HSE06 gives germanium replacing magnesium (GeMg) in Mg3CdTe4 (space group P-43m, #215) (ordered phase of the alloy) a nearest-neighbour distance dNN of Ge (neighbour: Te), charge +2 of 2.62 angstrom, a Ge dopant offset from the lattice site at q = +2 of 0.02 angstrom, a nearest-neighbour distance dNN of Ge (neighbour: Te), charge 0 of 2.89 angstrom and a Ge dopant offset from the lattice site at q = 0 of 0.01 angstrom.